Computed values

1. Si–N bond cleavage by H₃PO₄ together with H₃O⁺ in the silicon nitride cluster model Si(OH)₃-N(SiH₃)₂ in aqueous solution, microsolvated by 3 additional H2O, c(preassociated etchant) = 1 mol/L, associative path: r2SCAN-D4/SMD//B3LYP-D4 (remark: this method missed its lab check; the change with temperature is unreliable; ωB97M-V's Si-N barriers are far below those from measured etch rates) common logarithm of the transition-state theory (TST) rate per bond per second with 1 molar pre-associated etchant at 80 °C 1.9, common logarithm of the transition-state theory (TST) rate per bond per second with 1 molar pre-associated etchant at 160 °C 1.9
2. HF-mediated Ge–Si bond scission in the SiGe model cluster Ge(SiH₃)(OH)₂-SiH₃ in water, 2 additional explicit water molecules, 1 M etchant, direct pathway without adduct formation: PBE0-D3(BJ)/SMD//B3LYP-D4 (remark: this method missed its lab check; the change with temperature is unreliable; ωB97M-V's barriers for Ge and SiGe are far above those from measured etch rates) per-bond log10 TST rate (rate in s⁻¹) for 1 M etchant at T = 80 °C -11.8
3. oxidation of the Ge–Si bond in GeH(SiH₃)(OH)-SiH₃ (a cluster model of SiGe) by aqueous H₂O₂ in the presence of F⁻, multi-step oxidation pathway, 3 extra explicit waters, 1 mol L⁻¹ pre-associated etchant: ωB97M-V/C-PCM//B3LYP-D4 (remark: this method missed its lab check; the change with temperature is unreliable; ωB97M-V's barriers for Ge and SiGe are far above those from measured etch rates) common logarithm of the transition-state theory (TST) rate per bond per second with 1 molar pre-associated etchant at 80 °C -1.8
4. HF-mediated Si–N bond scission in the SiCN model cluster SiF₃-N(CH₃)SiH₃ in water, 3 added explicit waters, c(etchant) = 1 mol/L, along the associative path: LC-ωPBE-D3(BJ)/SMD//B3LYP-D4 (remark: this method missed its lab check; the change with temperature is unreliable; ωB97M-V's Si-N barriers are far below those from measured etch rates) per-bond log10 TST rate (rate in s⁻¹) for 1 M etchant at T = 80 °C 5.6